rMS-RPBEl run on Sn6GeSi5 [P3m1, No. 156], neutral Sn vacancy (VSn) (site 3 of 6), 36 atoms per supercell (remark: doubtful) finished: total spin magnetic moment of the cell = 0.002 μ_B